Calculated properties

vacuum-separated Hf0.5Zr0.5O2 (110) slab containing 4 cation planes and constructed from the non-centrosymmetric orthorhombic structure (space group Pca2_1), polar axis c, Hf and Zr in alternate planes, bare by one-shot HSE06 on r2SCAN+rVV10 orbitals and geometries (remark: not checked against measurements; the k-mesh can miss a band edge) → VBM depth below the mean vacuum level of the two faces 6.76 eV, electron affinity averaged over both surfaces 1.44 eV, computed bandgap (counting any surface states) 5.3 eV
free-standing (-111) slab of monoclinic (P21/c) ZrO2 with 5 cation layers, with 5 H2O taken up on each face per 44 Å² cell by one-shot HSE06 on r2SCAN+rVV10 orbitals and geometries (remark: this method missed its lab check; some molecules are loosely bound and turn easily; sensitive to the arrangement of H; the k-mesh can miss a band edge) → average bulk-referenced IP of the two surfaces 6.49 eV
a free-standing (100) film of 5 cation layers cut from cubic (Fm-3m) HfO2, bare, held to its symmetry by r2SCAN+rVV10 (remark: not checked against measurements; keeps its phase only while its symmetry is held; the k-mesh can miss a band edge) → VBM depth below the mean vacuum level of the two faces 7.57 eV, electron affinity averaged over both surfaces 3.76 eV, computed bandgap (counting any surface states) 3.8 eV